Simulation summary

compound & symmetry & case & theory & remark & result \\
\hline
amorphous In-Ga-O with In:Ga = 3:1 & - & O atom (bonded to 2 In and 1 Ga; 2.67 Å from the defect) at interstitial H (charge -1; as H on metal; nearest metals In at 1.8 Å, Ga at 2.1 Å, In at 2.7 Å, In at 2.9 Å and In at 3.3 Å) & HSE06 on r2SCAN geometries & such values missed their lab check; a learned potential made the glass; usually not the lowest form at this charge & oxygen-17 quadrupolar coupling C_Q 5.12 MHz \\
alpha-quartz SiO2 & - & complex of a zirconium dopant on a silicon site and a zirconium dopant on a silicon site (ZrSi–ZrSi), net spin 0 μB at charge 0 and 1 μB at charge -1, in a metastable form at charge 0 & r2SCAN & the same atoms are lower as another defect; the pair isn't bound at some charges; from an extrapolated curve; such barriers missed their lab check, and real ones can be far lower & classical barrier for electron capture at charge state 0 (configuration-coordinate diagram) 0.21 eV; non-radiative electron-capture barrier by Marcus theory, starting from charge state 0 0.19 eV; ΔEb for h⁺ capture (Marcus), initial charge state -1 2.27 eV \\
interstitial H atom close to the interface of a-Al2O3 with bixbyite-type In2O3(001) & - & 0.6 Å into the amorphous Al2O3 from interface 2, bonded to 1 O at charge +1, bonded to 2 Al at charge -1 & HSE06 & one site in one model; one charge is only metastable; this method missed its lab check & +1/0 transition level above the VBM of bixbyite In2O3 5.87 eV; transition level below conduction band of bixbyite In2O3 (+1/0) -3.27 eV; Fermi level above the amorphous Al2O3 VBM at which charge states +1 and 0 have equal formation energy 5.43 eV; thermodynamic transition level (+1/0), energy below the conduction band minimum of amorphous Al2O3 0.01 eV \\
Nb4N3 & I4/mmm & Zr migration by the vacancy mechanism, on Nb's site, paired with a vacancy of Nb & r2SCAN & not checked against measurements; activation energies built on it missed their lab check & in-plane migration barrier, (001) plane 4.07 eV; upper limit on the migration energy for diffusion in all three dimensions 4.45 eV; peak energy of the highest impurity–vacancy exchange step, measured from the most strongly bound impurity–vacancy pair 3.01 eV \\
the reaction SiHCl3* → SiCl3* + H* on Co/Si-terminated CoSi(100) precovered with 1.9 (EtCp) per nm² & - & 1.56 nm² cell & harmonic transition-state theory on r2SCAN+rVV10//rev-vdW-DF2 & the same calculation in rev-vdW-DF2 missed its lab check on clean surfaces' barriers; it may split as it lands; the slab's lower magnetic state isn't used; may be too fast, as any rise to the separated fragments isn't counted & log₁₀ of the forward rate constant kf (s⁻¹) at 200 °C 7.9; log₁₀ of the forward rate constant kf (s⁻¹) at 300 °C 8.7; log₁₀ of the forward rate constant kf (s⁻¹) at 400 °C 9.3 \\
interstitial yttrium impurity in amorphous hydrogenated silicon-rich nitride (SiN:H, 13% H) & - & charge +1, mean over cells & DD-PBE0 on r2SCAN geometries & not checked against measurements; the glass is a bond-switching model & barrier for 10 Å migration out of its deepest site 3.49 eV \\
reaction Cu(hfac)(cod)* → Cu(hfac)* + cod* on Al/Cu-terminated θ-CuAl2(101) & - & cod: 1,5-cyclooctadiene, hfac: hexafluoroacetylacetonate & optB88-vdW//rev-vdW-DF2 & this method puts whole depositions too far uphill & ΔrE for separately adsorbed species -0.32 eV \\
Al(CH3)2ClF(a) → Al(CH3)2Cl(a) + F(a) on RuAl(110)-Al/Ru & - & - & rev-vdW-DF2 & this method missed its lab check; an adsorbate has partly split; only an estimate, as no saddle converged & Ea from the adsorbed reactant 0.81 eV \\